Calculated properties

With HSE06, we obtain for monoclinic ordered Mg0.5Cd0.5Te (Cm) a mean distance from Mg to its 4 nearest neighbours of 2.799 Å.
Calculations on MgZn2Cd3Se3Te3 (Cm) with r2SCAN yield a mean distance from Mg to its 4 nearest neighbours of 2.705 Å and a mean distance from Zn to its 4 nearest neighbours of 2.582 Å.
Calculations on orthorhombic Cd2MgSe3 (Cmc2_1) with r2SCAN yield a mean distance from Mg to its 4 nearest neighbours of 2.573 Å.
Calculations on monoclinic NiRhHg2Mg2 (C2) with PBEsol yield a mean distance from Mg to its 4 nearest neighbours of 2.661 Å and a mean distance from Hg to its 4 nearest neighbours of 2.661 Å.
With PBEsol, we obtain for CdMgZnTe3 (Cm) a mean distance from Mg to its 4 nearest neighbours of 2.781 Å.
Calculations on monoclinic MgCaAsN3 (P2_1) with r2SCAN yield a mean distance from Mg to its 4 nearest neighbours of 2.082 Å and a mean distance from Ca to its 4 nearest neighbours of 2.422 Å.
Calculations on KMgAuSe2 (P2/c) with r2SCAN yield a mean distance from Mg to its 4 nearest neighbours of 2.636 Å.
Calculations on monoclinic CdMgCa2Sr2As2Sb2 (Cm) with HSE06 yield a mean distance from Mg to its 4 nearest neighbours of 2.792 Å and a mean distance from Cd to its 4 nearest neighbours of 2.829 Å.
With HSE06, we obtain for monoclinic ordered MgSe0.75Te0.25 (Cm) a mean distance from Mg to its 4 nearest neighbours of 2.635 Å.
With r2SCAN, we obtain for Mg3Zn3S2Se2Te2 (P1) a mean distance from Mg to its 4 nearest neighbours of 2.616 Å.
Calculations on monoclinic Sn2In2Cd3MgSr2 (C2) with PBEsol yield a mean distance from Mg to its 4 nearest neighbours of 2.871 Å and a mean distance from Cd to its 4 nearest neighbours of 2.889 Å.
Calculations on monoclinic Sn2In2CdMg3Sr2 (C2) with PBEsol yield a mean distance from Mg to its 4 nearest neighbours of 2.892 Å and a mean distance from Cd to its 4 nearest neighbours of 2.914 Å.
Calculations on monoclinic Mg4S2SeTe (Pm) with r2SCAN yield a mean distance from Mg to its 4 nearest neighbours of 2.573 Å.
Calculations on triclinic CdMg2PbTeSSe2 (P1) with r2SCAN yield a mean distance from Mg to its 4 nearest neighbours of 2.620 Å.